Computed values

hexagonal AlSe (aluminium monoselenide) (P6₃mc)
functional: r²SCAN+rVV10
valence-band separation Ev1 − Ev2: 0.22 eV

AgScP2Se6 (P-31c)
functional: r²SCAN+rVV10
valence-band separation Ev1 − Ev2: 0.00 eV

Nd3SbO7 (Cmcm)
functional: r2SCAN meta-GGA
valence-band separation Ev1 − Ev2: 0.06 eV

monoclinic Pb₅O₄(SO₄) (tetrabasic lead sulphate) (P2₁/c)
functional: r2SCAN meta-GGA
valence-band separation Ev1 − Ev2: 0.00 eV

Mg2CdO3 (Cc)
functional: r2SCAN meta-GGA
valence-band separation Ev1 − Ev2: 0.09 eV

monoclinic C₂F₄ (tetrafluoroethene) (P2₁/c)
functional: r²SCAN+rVV10
valence-band separation Ev1 − Ev2: 0.29 eV

RbInBr6 (P1)
functional: r²SCAN+rVV10
valence-band separation Ev1 − Ev2: 0.06 eV

rhombohedral PrOF
functional: r2SCAN meta-GGA
valence-band separation Ev1 − Ev2: 0.48 eV

tetragonal BaBi₂Ta₂O₉ (barium bismuth tantalate) (I4/mmm)
functional: r2SCAN meta-GGA
valence-band separation Ev1 − Ev2: 0.00 eV

trigonal Sc₂AlF₉ (P3̄m1)
functional: r2SCAN meta-GGA
valence-band separation Ev1 − Ev2: 0.00 eV

SbI3Cl8 (P-1)
functional: r²SCAN+rVV10
valence-band separation Ev1 − Ev2: 0.26 eV

tetragonal C₁₂H₁₂Ag₂N₈Zn (P4̄2₁c)
functional: r²SCAN+rVV10
valence-band separation Ev1 − Ev2: 0.00 eV

CsKSiSeS2 (C2/m)
functional: r²SCAN+rVV10
valence-band separation Ev1 − Ev2: 0.03 eV

monoclinic C₂H₇NS (Cc)
functional: r²SCAN+rVV10
valence-band separation Ev1 − Ev2: 0.16 eV

monoclinic Tl₂CeAg₂Te₄ (C2/m)
functional: r²SCAN+rVV10
valence-band separation Ev1 − Ev2: 0.20 eV

orthorhombic Ag₂CdGeS₄ (Pna2₁)
functional: r2SCAN meta-GGA
valence-band separation Ev1 − Ev2: 0.00 eV

tetragonal Pr₂O₂BrCl (P4mm)
functional: r2SCAN meta-GGA
valence-band separation Ev1 − Ev2: 0.00 eV

tetragonal YIn(PO₄)₂ (I4̄m2)
functional: r2SCAN meta-GGA
valence-band separation Ev1 − Ev2: 0.11 eV

trigonal PbBiSbO₆ (P3̄1c)
functional: r2SCAN meta-GGA
valence-band separation Ev1 − Ev2: 0.90 eV

Tl2CaBr4 (Pbam)
functional: r²SCAN+rVV10
valence-band separation Ev1 − Ev2: 0.00 eV

monoclinic C₃H₅N₂O₄PZn (P2₁/c)
functional: r²SCAN+rVV10
valence-band separation Ev1 − Ev2: 0.00 eV

Rb3Na3CdBr8 (R-3m)
functional: r²SCAN+rVV10
valence-band separation Ev1 − Ev2: 0.00 eV

monoclinic rubidium tantalate
functional: r2SCAN meta-GGA
valence-band separation Ev1 − Ev2: 0.10 eV

orthorhombic KTlSe₃ (Cmc2₁)
functional: r²SCAN+rVV10
valence-band separation Ev1 − Ev2: 0.00 eV